titanium(IV) carbide (Fm-3m), germanium impurity atoms dissolved, rich limits from the elemental reference phases or the onset of spontaneous vacancy formation, neglecting secondary compound phases by PBEsol on r2SCAN geometries (remark: the same calculation in r2SCAN missed its lab check) → equilibrium activation energy of diffusion by C vacancies, from its most stable site (Ti-rich) 2.49 eV, equilibrium activation energy of diffusion by C vacancies, from its most stable site (C-rich) 3.16 eV